Formula	Symmetry	Case	Theory	Remark	Result
IrZrLa	Cmcm, no. 63	-	r2SCAN meta-GGA	-	ρ 9.57 g cm⁻³; cohesive energy (E_coh) 6.24 eV atom⁻¹; DOS at EF 0.852 per eV per atom
TaLiSiO5 (001) surface	P21/c, no. 14	-	r2SCAN meta-GGA	-	E_surf 1.21 J/m2
gamma-Mg2GeO4	-	temperature: 300, mass of: Ge, mass: 28.1	Boltzmann equation in r2SCAN, with Ge's mass set to 28.1	-	wave-like tunneling fraction of the lattice thermal conductivity at 300 K from the Boltzmann transport equation in r2SCAN with the mass of one element altered 2.24 %; four-phonon contribution to the total scattering rate of heat-carrying phonons at 300 K with one element's mass modified (BTE, r2SCAN) 3.7 %; mean free path above which phonons carry half of the heat at 300 K (Boltzmann transport equation, r²SCAN, altered mass for one element) 77.0 nm; BTE-calculated LTC along the a axis at 300 K using r2SCAN with one element assigned a different mass 42.43 W m-1 K-1; r2SCAN lattice thermal conductivity κ_lat in the b direction at 300 K from the Boltzmann transport equation with one element's mass altered 42.43 W m-1 K-1; κL along c at 300 K (r2SCAN BTE, mass of one atomic species changed) 42.43 W m-1 K-1
MoCu2O4	Fddd, no. 70	-	r2SCAN+U	-	total magnetic moment per atom 0.00 μB/atom
FeV6Ge	Pm-3, no. 200	-	r2SCAN meta-GGA	-	ρ 6.98 g cm⁻³; decomposition energy ΔEd (compound minus competing phases) 23 meV per atom; cohesive energy (E_coh) 4.78 eV atom⁻¹; DOS at EF 1.00 per eV per atom
Ga3Nb5 (210) surface	I4/mcm, no. 140	-	DFT (PBEsol)	-	E_surf 2.51 J/m2
GaGeO3	P-31m, no. 162	temperature: 300	HSE06 hybrid DFT	-	phonon thermal conductivity in the direction of highest conductivity at 300 K from HSE06 Boltzmann transport calculations 28.71 W m-1 K-1; HSE06-BTE average κ_lat at 300 K with no isotope scattering 26.39 W m-1 K-1; proportion of heat-carrying phonon scattering due to 4-phonon interactions at 300 K (Peierls-Boltzmann equation, HSE06 hybrid functional) 3.1 %; Λ50 at 300 K (phonon BTE, HSE06) 187.8 nm; lattice thermal conductivity κa at 300 K (Boltzmann transport, HSE06 hybrid functional) 28.71 W m-1 K-1; lattice thermal conductivity along the b axis at 300 K from the Boltzmann transport equation with HSE06 28.71 W m-1 K-1
Ga4Cu3NdO12	Im-3, no. 204	-	Meep, on r2SCAN+U with the gap of HSE06	-	wire-grid extinction ratio (ER) at λ = 248 nm 13.2 dB; pass-axis transmittance of the wire grid at 248 nm 50 %
ZnCoFe4O8	F-43m	-	r2SCAN+U	without scattering by spins	κL along a at 300 K (BTE, r2SCAN+U) 21.39 W m-1 K-1; b-axis lattice thermal conductivity κl at T = 300 K from Boltzmann transport theory at the r²SCAN+U level 21.39 W m-1 K-1; κph ∥ c (300 K, BTE, r2SCAN with Hubbard U) 21.39 W m-1 K-1; largest principal value of the r2SCAN+U BTE lattice thermal conductivity tensor at 300 K 21.39 W m-1 K-1; r2SCAN+U BTE mean phonon thermal conductivity at 300 K neglecting phonon-isotope scattering 21.55 W m-1 K-1
BaP4Te2	Pnma, no. 62	-	phonons at Γ and the response to a field (r2SCAN+rVV10)	-	total (electronic + ionic) dielectric constant passed to AMSET 14.7; effective polar optical phonon energy ħω_po 12 meV
Ge2SiAs3	C2/m, no. 12	-	Boltzmann equation in r2SCAN+D4	-	fractional contribution of intermode tunnelling to κph at T = 300 K from the phonon Boltzmann equation in r2SCAN 0.00 %; isotropic average of the lattice thermal conductivity tensor at 300 K (Boltzmann transport, r2SCAN meta-GGA) 18.03 W m-1 K-1; mean fractional phonon linewidth ⟨Γ/ω⟩ at T = 300 K from vdW-corrected r²SCAN 0.4 %; smallest principal value of the lattice thermal conductivity tensor at 300 K from the Boltzmann transport equation with r²SCAN 2.04 W m-1 K-1; maximum-to-minimum directional phonon thermal conductivity ratio at 300 K from vdW-corrected r²SCAN 18.5
MgCd7O8	P3m1	-	AMSET without the carriers' screening of phonons (r2SCAN's bands fitted to HSE06's, with spin-orbit coupling)	-	ratio of POP to total scattering rate for holes in the pristine crystal at T = 600 K 79 %; ratio of the maximum p-type power factor along the best axis to the worst-axis power factor at the same carrier concentration (AMSET, 600 K) 1.3; peak thermoelectric power factor (PF) for holes along the most favorable axis calculated with AMSET at 600 K 6.7 μW/(cm K²); σ (p = 10¹⁹ cm⁻³, 600 K, AMSET) 4 S/cm; hole mobility at p = 10¹⁹ cm⁻³ and 600 K (AMSET) 2 cm²/Vs